Computed values

NiPdAl$_{2}$ [P4/mmm] | DFT (r2SCAN) | mass per unit volume 7.01 g/cm^3 | formation energy with respect to competing phases 27 meV per atom | cohesive energy of the solid 4.76 eV atom⁻¹ | DOS at the Fermi level 0.34 per eV per atom
Rh$_{28}$B$_{12}$S [P3m1], spin-restricted | DFT (r2SCAN) | mass per unit volume 10.53 g/cm^3 | cohesive energy of the solid 5.82 eV atom⁻¹ | DOS at the Fermi level 1.056 per eV per atom
BiAlTeO$_{6}$ [P312] | DFT (r2SCAN) | mass per unit volume 6.81 g/cm^3 | formation energy with respect to competing phases -12 meV per atom | cohesive energy of the solid 4.63 eV atom⁻¹
monoclinic strontium cobalt tungstate [C2/m, No. 12] | r2SCAN+U | mass per unit volume 6.83 g/cm^3 | formation energy with respect to competing phases -37 meV per atom
YHfN$_{2}$ [R$\bar{3}$m] | r2SCAN+rVV10 | mass per unit volume 9.59 g/cm^3 | formation energy with respect to competing phases -17 meV per atom | cohesive energy of the solid 7.24 eV atom⁻¹ | DOS at the Fermi level 0.21 per eV per atom
La$_{5}$In$_{3}$Br [P6$_{3}$/mcm] | r2SCAN+rVV10 | mass per unit volume 6.51 g/cm^3 | formation energy with respect to competing phases -1 meV per atom | cohesive energy of the solid 4.24 eV atom⁻¹ | DOS at the Fermi level 0.75 per eV per atom
BiTeSe$_{4}$ [P2/m] | r2SCAN+rVV10 | mass per unit volume 6.52 g/cm^3 | formation energy with respect to competing phases 96 meV per atom | cohesive energy of the solid 2.72 eV atom⁻¹ | DOS at the Fermi level 0.51 per eV per atom
Sc$_{3}$MgIr$_{4}$ [Im$\bar{3}$m] | DFT (r2SCAN) | mass per unit volume 11.99 g/cm^3 | formation energy with respect to competing phases -1 meV per atom | cohesive energy of the solid 6.25 eV atom⁻¹ | DOS at the Fermi level 0.32 per eV per atom
AgScO2 [P63/mmc] | r2SCAN+rVV10 | mass per unit volume 5.63 g/cm^3 | formation energy with respect to competing phases -24 meV per atom | cohesive energy of the solid 5.80 eV atom⁻¹
ZnIn$_{4}$P$_{4}$S [R3m] | DFT (r2SCAN) | mass per unit volume 4.58 g/cm^3 | formation energy with respect to competing phases 37 meV per atom | cohesive energy of the solid 3.22 eV atom⁻¹
fcc In, spin-restricted | r2SCAN+rVV10 | mass per unit volume 7.43 g/cm^3 | cohesive energy of the solid 2.65 eV atom⁻¹ | DOS at the Fermi level 0.432 per eV per atom [measured: In (A6, I4/mmm): density = 7.31 g/cm³ (298 K); In (tetragonal, I4/mmm): cohesive energy = 2.52 eV per atom]
BaCu2Se2 [Pnma] | r2SCAN+rVV10 | mass per unit volume 6.59 g/cm^3 | formation energy with respect to competing phases -6 meV per atom | cohesive energy of the solid 4.24 eV atom⁻¹
BiSb7F40 [P-1] | rev-vdW-DF2 | mass per unit volume 4.23 g/cm^3 | formation energy with respect to competing phases 0 meV per atom
La$_{5}$Mo$_{2}$O$_{12}$ [C2/m] | DFT (r2SCAN) | mass per unit volume 6.16 g/cm^3 | formation energy with respect to competing phases -13 meV per atom | cohesive energy of the solid 6.68 eV atom⁻¹
SrLa3Pt8 [R3m] | DFT (r2SCAN) | mass per unit volume 14.34 g/cm^3 | formation energy with respect to competing phases 2 meV per atom | cohesive energy of the solid 6.03 eV atom⁻¹ | DOS at the Fermi level 0.52 per eV per atom
Ca2Pd6Be [Fm-3m] | DFT (r2SCAN) | mass per unit volume 8.18 g/cm^3 | formation energy with respect to competing phases -12 meV per atom | cohesive energy of the solid 4.27 eV atom⁻¹ | DOS at the Fermi level 0.26 per eV per atom
CoCr$_{4}$Sn$_{3}$(PO$_{4}$)$_{8}$ [Cm] | r2SCAN+U | mass per unit volume 4.08 g/cm^3 | formation energy with respect to competing phases 78 meV per atom | DOS at the Fermi level 0.17 per eV per atom
HgInSbTe [R3m] | r2SCAN+rVV10 | mass per unit volume 6.74 g/cm^3 | formation energy with respect to competing phases 26 meV per atom | cohesive energy of the solid 2.37 eV atom⁻¹ | DOS at the Fermi level 0.00 per eV per atom
Y$_{8}$TiSi$_{7}$O$_{28}$ [P1], spin-restricted | DFT (r2SCAN) | mass per unit volume 4.04 g/cm^3 | cohesive energy of the solid 6.92 eV atom⁻¹
Mg$_{2}$Ge$_{2}$As$_{3}$P [C2] | DFT (r2SCAN) | mass per unit volume 3.90 g/cm^3 | formation energy with respect to competing phases 12 meV per atom | cohesive energy of the solid 3.26 eV atom⁻¹
La$_{4}$Al$_{2}$O [I4/mmm] | r2SCAN+rVV10 | mass per unit volume 5.20 g/cm^3 | formation energy with respect to competing phases 144 meV per atom | cohesive energy of the solid 4.94 eV atom⁻¹ | DOS at the Fermi level 0.65 per eV per atom
RuB [P$\bar{6}$m2] | DFT (r2SCAN) | mass per unit volume 9.24 g/cm^3 | formation energy with respect to competing phases -58 meV per atom | cohesive energy of the solid 6.60 eV atom⁻¹ | DOS at the Fermi level 0.25 per eV per atom
Sc$_{4}$CoNi$_{2}$ [I4/mmm] | DFT (r2SCAN) | mass per unit volume 4.96 g/cm^3 | formation energy with respect to competing phases 28 meV per atom | cohesive energy of the solid 4.65 eV atom⁻¹ | DOS at the Fermi level 0.61 per eV per atom
Ca$_{7}$MnSn$_{4}$Se$_{16}$ [C2/m] | HSEsol | mass per unit volume 4.51 g/cm^3 | formation energy with respect to competing phases 44 meV per atom